{"compound": "GaBr₂I", "space_group": "P1̄", "method": "rVV10", "average electron effective mass [m_0]": 0.87}
{"compound": "BaMgN12", "space_group": "F222", "method": "r2SCAN+D4+SOC", "average electron effective mass [m_0]": 0.79}
{"compound": "Ag₂AlGaS₃Te", "space_group": "P1", "method": "GGA-PBEsol", "average electron effective mass [m_0]": 0.15}
{"compound": "KPH2", "space_group": "Imm2", "method": "GGA-PBEsol", "average electron effective mass [m_0]": 0.60}
{"compound": "Li₂Ca₂PAs", "space_group": "P6̄m2", "method": "HLE16", "average electron effective mass [m_0]": 0.59}
{"compound": "HfTh₂O₃I₆", "space_group": "Cm", "method": "HSE06+D3(BJ)", "average electron effective mass [m_0]": 0.53}
{"compound": "BaCaOS", "space_group": "P63mc", "method": "r²SCAN", "average electron effective mass [m_0]": 0.38}
{"compound": "LiTaOsPb", "space_group": "F4̄3m", "method": "GGA-PBEsol", "average electron effective mass [m_0]": 0.47}
{"compound": "MgHg₂Te₃", "space_group": "Cmc2₁", "method": "r²SCAN", "average electron effective mass [m_0]": 0.07}
{"compound": "Hg₆SeSTe₄", "space_group": "C2", "method": "r²SCAN", "remark": "doubtful: two programs disagree under PBEsol", "average electron effective mass [m_0]": 0.33}
{"compound": "RbSrCO₃F", "space_group": "P6̄m2", "system": "lattice parameters set to KSrCO₃F values", "method": "MS2", "average electron effective mass [m_0]": 0.57}
{"compound": "K6Ag2IBr3", "space_group": "C2", "method": "r²SCAN", "average electron effective mass [m_0]": 0.79}